Computed values

compound & symmetry & system & theory & remark & result \\
\hline
α-cristobalite SiO2(101) with a single-silanol density of 4.9 nm⁻² & - & band of the O-H stretch of hydrogen-bonded OH bonded to Si (one mode per cell) at the reacting site before the step O-Ru(EtCp)* + N2H4 → O-Ru(NHNH2)* + EtCpH (earlier: Ru(EtCp)(dmpd) binds at O-H and loses dmpd as Hdmpd; dmpd = 2,4-dimethylpentadienyl), A_cell = 1.6 nm² & r2SCAN+rVV10 & - & average length of the bonds undergoing the stretching vibration 0.977 Å; bond-projected interatomic force constant in Cartesian coordinates 43.2 eV/Å²; d(H···O) 2.08 Å \\
CF2 on GaN(0001) where there are three Cl to every four outermost Ga atoms & - & associative (non-dissociative) adsorption at 0.95 nm⁻² & ωB97M-V//r2SCAN+rVV10 & not checked against measurements; the slab has an unscreened polarization field; a bond of the surface opens & adsorption energy, negative when adsorption is favourable -0.73 eV \\
amorphous Hf2Si2O5N2 & - & one He atom, at one cell's bottleneck, in a ring of 2 Hf, 2 Si, 2 N and 2 O atoms, centred 1.84 Å from the nearest atom of the undisturbed glass, closest contact He to O 2.06 Å & r2SCAN+rVV10 & a learned potential made the glass & length of the jump through the saddle point 4.3 Å; maximum net displacement of a glass atom in the jump over the barrier 0.5 Å; E_m of that single hop from its higher-energy site (coarser settings) 1.01 eV; energy barrier for that single jump from its lower-energy side at coarser settings 1.46 eV \\
cubic Au & Fm-3m, #225 & lithium diffusing by the vacancy mechanism, on the Au sublattice, in a pair with one Au vacancy & RPBE on r2SCAN geometries & the same calculation in r2SCAN missed its lab check on differences between solutes & activation energy for diffusion including vacancy formation, thermal equilibrium vacancies 0.80 eV; activation energy of diffusion at a fixed vacancy concentration 0.52 eV \\
Si & - & gallium on a lattice site next to sulfur on a lattice site, charge 0, spin 1/2, about C3v symmetry, nucleus: Si with 4 Si at 2.35 to 2.37 Å, 3.78 Å from the atom with the most spin, mean of 6 alike & r2SCAN on HSE06 geometries & probably depends on the cell's size; the isotropic part lacks core polarization & ²⁹Si Fermi contact term -17.2 MHz; anisotropic part b of the silicon-29 hyperfine interaction (where A∥ = a + 2b) -0.93 MHz \\
amorphous In-Zn oxide (In:Zn = 5:1) & - & O atom (bonded to 4 In; 2.83 Å from the defect) at interstitial H (charge -1; as H on metal; nearest metals In at 1.9 Å, In at 2.0 Å, In at 2.9 Å, In at 3.1 Å and In at 3.3 Å) & r2SCAN & such values missed their lab check; a learned potential made the glass; usually not the lowest form at this charge; includes a lasting rearrangement of the glass & electric quadrupole coupling constant C_Q of the O-17 nucleus -2.12 MHz; quadrupolar asymmetry parameter η_Q 0.68 \\
trimethyl indium adsorbed on the bare (100) facet of ZrN & - & associative (non-dissociative) adsorption at 0.73 nm⁻² & vdW-DF2 & at best metastable, as a reacted form is lower in r2SCAN+rVV10 & shortest bond from adsorbate In to surface N 2.46 Å \\
one O atom on free-standing graphene with a single C vacancy whose 3 rim atoms are replaced by N & - & - & r2SCAN+rVV10 & bonds of the sheet break open & zero-point correction to the translocation barrier relative to the initial adsorption site 0.02 eV \\
a-In–Ga–Zn–O with cation ratio In:Ga:Zn = 10:1:1 & - & O atom (bonded to 2 In and 1 Zn; 1.42 Å from the defect) at interstitial H (charge +1; as a hydroxyl; nearest metals In at 2.5 Å, In at 2.6 Å, In at 2.6 Å, In at 2.7 Å and In at 3.2 Å) & LAK on r2SCAN geometries & such values missed their lab check; a learned potential made the glass & electric quadrupole coupling constant C_Q of the O-17 nucleus 5.10 MHz \\
chromium-doped zinc blende GaN, 16.7 at.% on the cation sublattice & - & 0 GPa, Ga40Cr8N48 quasirandom supercell, single configuration & r2SCAN+rVV10 & - & ECN(Ga) 4.0; average bond length of Ga 1.945 Å; ECN(Cr) 4.0; average bond length of Cr 1.950 Å; ECN(N) 4.0; average bond length of N 1.946 Å \\
IrAl & Pm-3m & free-standing 0.43 nm thick (111) film, 5 atomic layers, both faces Al-terminated, 300 K, current along [10-1] & RPBE on rescaled r2SCAN geometries & not checked against measurements & Sharvin conductance per unit width 3.36 G₀/nm; ballistic conductance per unit cross-sectional area 0.595 ×10¹⁵ S/m²; ballistic conductance per unit area normalised by its bulk value 1.85; σ/σ_bulk in the constant relaxation time approximation with τ = τ_bulk 0.930 \\
MgO & - & gold atom occupying a magnesium lattice site, charge +2, spin 1/2, about D4h symmetry, nucleus: O with 5 Mg at 2.08 to 2.13 Å and 1 Au at 2.21 Å, 2.21 Å from the atom with the most spin, mean of 2 alike & HSE06 & - & net p-electron spin within the atom's projector augmented-wave sphere 0.207 electrons \\
gas-phase protolysis Cu(hfac)(vtms) + N2H4 → Cu(NH2NH)(vtms) + Hhfac & - & Hhfac: hexafluoroacetylacetone (enol), hfac: hexafluoroacetylacetonate, vtms: vinyltrimethylsilane, SiC5H12 & collision-limit rate theory on r2SCAN-D4//ωB97X-D3(BJ) & the same calculation in ωB97M-V missed its lab check on rates; no saddle was found, and the real rate may be far lower & decadic logarithm of an upper limit on the reaction rate constant in cm³ per molecule per second at 100 °C in the high-pressure limit -30.1; decadic logarithm of an upper limit on the reaction rate constant in cm³ per molecule per second at 200 °C in the high-pressure limit -25.3; decadic logarithm of an upper limit on the reaction rate constant in cm³ per molecule per second at 300 °C in the high-pressure limit -22.2; decadic logarithm of an upper limit on the reaction rate constant in cm³ per molecule per second at 400 °C in the high-pressure limit -20.0 \\
t-Hf0.5Zr0.5O2:Na (P42/nmc) with 6.25% Na on the cation sublattice and 4.69% charge-compensating V_O on the O sublattice & - & 0 GPa, Hf15Zr15Na2O61 quasirandom supercell, single configuration & HSE06 on r2SCAN+rVV10 geometries & not checked against measurements; the tetragonal cell is distorted, and is tetragonal only on average & calculated band-gap energy (counting any defect levels) 5.55 eV \\
gaseous CrO2H(NMe2) & - & name: (dimethylamido)hydridodioxochromium & binary-encounter-Bethe (BEB) theory on Hartree-Fock orbitals with an ωB97M-V threshold & not checked against measurements; its ionization threshold is unsure & electron-impact ionisation rate coefficient for Maxwellian electrons at kT = 2 eV 1.4e-16 m³/s; electron-impact ionisation rate coefficient for Maxwellian electrons at kT = 3 eV 1.4e-15 m³/s; electron-impact ionisation rate coefficient for Maxwellian electrons at kT = 5 eV 1.1e-14 m³/s; electron-impact ionisation rate coefficient for Maxwellian electrons at kT = 10 eV 7e-14 m³/s \\
Sb at the Σ9 symmetric tilt boundary with GB plane (114) and tilt axis [1-10] in bcc Mo & - & most open Mo substitutional site, solute coverage 1/0.84 nm⁻² & r2SCAN & this method missed its lab check & segregation energy ΔE_seg from a bulk Mo substitutional site (negative if bound) -1.09 eV \\